Calculated properties

Rb2HfFBr5 (I4mm, no. 107)
functional: r2SCAN+D3(BJ)
calculated lowest direct band-gap energy E_dir: 3.515 eV